KNa2YBrCl5 in #1 by PET-MAD-S 1.6 (machine-learned potential) -> enthalpy of formation -2.33 eV atom⁻¹
BaPtSi3 in I4mm by r2SCAN+SOC (remark: doubtful: it includes the strain energy of another functional's geometry) -> enthalpy of formation -0.64 eV atom⁻¹
Li5SbO5 in #12 by PBEsol+D3 (remark: doubtful: it includes the strain energy of another functional's geometry) -> enthalpy of formation -1.98 eV atom⁻¹
Pd2Si in P4/nmm by SevenNet-l3i5 (machine-learned potential) -> enthalpy of formation -0.62 eV atom⁻¹ [measured: Pd2Si (P-62m): formation enthalpy = -240 kJ/mol (298 K)]
strontium orthostannate in #64 by HSE06 -> enthalpy of formation -2.43 eV atom⁻¹
thallium pentaphosphide in #26 by TPSS (remark: doubtful: it includes the strain energy of another functional's geometry) -> enthalpy of formation -0.04 eV atom⁻¹
Ba6NiCu in #163 by r2SCAN+rVV10 -> enthalpy of formation 0.06 eV atom⁻¹
Pt8Al in #139 by PET-OMat-S (machine-learned potential) -> enthalpy of formation -0.32 eV atom⁻¹